Calculated properties

At the r2SCAN molecular dynamics level, the recoil ejection of Si(NH2) from the surface of structurally rearranged amorphous Si$_3$N$_4$ surface bearing NH$_2$ and NH groups (one run with Si(NH$_2$) recoiling as a unit at an initial 15.18 eV along the outward normal, bound to the surface by 3 Si–N bonds, its Si starting 2.25 Å below the uppermost atom, 1.16 nm² supercell at 0 K) (remark: a learned potential made the glass) shows a maximum attractive force on the departing Si(NH$_2$) of 9.87 eV/Å, a Δz of Si(NH$_2$) at F$_{max}$ of 0.980 Å, a Si(NH)(NH$_2$) exit angle relative to the normal as it clears the surface of 59 deg, a lateral kinetic energy of Si(NH)(NH$_2$) as it clears the surface of 1.01 eV, an internal (rotational + vibrational) kinetic energy of the ejected Si(NH)(NH$_2$) as it comes clear of 0.67 eV and a kinetic energy E$_k$ of the slab as the Si(NH)(NH$_2$) comes free of the surface of 1.93 eV.